crystal	symmetry	theory	result
Ca2InPd2	Cmmm	DFT-r2SCAN	formation energy -0.70 eV per atom
Sr2Au3Ga4Ge	P-4m2	DFT-r2SCAN	partial DOS of Sr 4d states at EF per eV and Sr atom 0.44; partial DOS of Au 5d states at EF per eV and Au atom 0.099; partial DOS of Ga 4s states at EF per eV and Ga atom 0.074; partial DOS of Ga 4p states at EF per eV and Ga atom 0.45; partial DOS of Ge 4s states at EF per eV and Ge atom 0.097; partial DOS of Ge 4p states at EF per eV and Ge atom 0.33
B2 GaNi	Pm-3m	DFT-r2SCAN	interband imaginary permittivity ε″ at 3 eV 7.1; interband imaginary permittivity ε″ at 5 eV 7.1
Cl2ErI	C2/m	r²SCAN+rVV10 shifted to the HSE06 gap	n(589 nm) at 38° from c 1.85; refractive index for 589 nm light polarised at an angle of 49° to the a-axis 1.95; refractive index along the b axis at 589 nm 1.96
Bi2Nb	C2/m	r²SCAN+rVV10	calculated band gap including spin-orbit coupling 0.00 eV
Sc2HfTaN4	P2/m	DFT-r2SCAN	NN Ta–N separation 2.21 angstrom; NN Hf–N separation 2.22 angstrom; NN Sc–N separation 2.24 angstrom
Na3NpS4	P2/c	r²SCAN shifted to the HSE06 gap	refractive index along the c axis at 589 nm 1.66; refractive index along a* (λ = 589 nm) 2.81; refractive index along the b axis at 589 nm 3.14
Au2Zn3	Cmcm	DFT-r2SCAN	NN Au–Zn separation 2.69 angstrom
AlIn2O6V	R3	r²SCAN+U	bulk modulus B0 193 GPa
CaMn2SnO6	R3	r²SCAN+U	shear modulus G 67.0 GPa; Young's modulus (Y) 175 GPa; Poisson's ratio 0.30; D_calc 5.21 g/cm³; B 142 GPa; universal anisotropy 0.36
MoSeTe3W	P3m1	r²SCAN shifted to the HSE06 gap + spin-orbit coupling	n∞ 3.83; ion-clamped dielectric constant 14.7; refractive index at 589 nm 4.36; long-wavelength refractive-index anisotropy 0.808; birefringence at a wavelength of 589 nm 0.826; photon energy at which the direct absorption coefficient reaches 1 μm⁻¹ 1.18 eV
TaMnCo	Imma	DFT-r2SCAN	DOS at EF with SOC 0.70 per eV per atom; spin-orbit-corrected cohesive energy E_coh 5.27 eV per atom